DFT results

AlPtAgTi (I-4m2); HSE06; density of states within about 0.2 eV of the Fermi level: 0.255 states/eV per atom; mean Fermi velocity: 3.265 10⁵ m/s